Cl1 Sb1 Se1 [C2/m] by r2SCAN+D3(BJ)-ATM → E_form -0.63 eV per atom
VRu2Ga [Fm-3m] by HSE06 → density of electronic states g(E) within roughly 0.4 eV on either side of the Fermi level 0.062 states/eV per atom
Pb5 Se6 Sn2 Te1 [P1], neutral Se vacancy (site 6 of 6), 28-atom cell, from the pure elements by PET-MAD-S 1.6 (machine-learned potential) → formation energy E_f 2.48 eV
C1 Ge1 V2 [R3m] by vdW-DF2 (remark: doubtful: it includes the strain energy of another functional's geometry) → E_form -0.28 eV per atom
Au1 Ga1 Ni1 Pt1 [P4mm] by PBEsol+DMFT → max. long-lived d moment (PM state) 0.054 μB, largest instantaneous d-shell moment m_inst 0.973 μB, quasiparticle mass renormalization 1.200
CaYIr [F-43m], (110) surface, 7.1 Å film by r2SCAN+D3(BJ)-ATM+SOC (remark: doubtful: the gap is so narrow that the bands may be crossed or inverted) → calculated Eg (direct) 0.064 eV
Pt5 Zn6 [Immm], neutral O in an interstitial position, 33-atom cell, Zn-rich by r²SCAN → formation energy E_f -0.37 eV
Ge1 Mo2 Si9 W3 [Fmm2], neutral Mo vacancy, 45-atom cell by HSE06 → density of electronic states g(E) within roughly 0.4 eV on either side of the Fermi level 0.086 states/eV per atom
Pb5SSe2Te2 [Immm] by PBEsol → calculated HOMO-LUMO gap 0.159 eV
Al6 Fe1 [Cmcm], Hf replacing Al (site 2 of 3), 1 in 24 by LDA → density of electronic states g(E) within roughly 0.4 eV on either side of the Fermi level 0.367 states/eV per atom
Al1 Pt1, (110) slab, about 9 Å thick, with In for the outermost Al by optB88-vdW → density of electronic states g(E) within roughly 0.2 eV on either side of the Fermi level 0.473 states/eV per atom
N4 Sc5 [R-3m] by HISS → density of electronic states g(E) within roughly 0.4 eV on either side of the Fermi level 0.312 states/eV per atom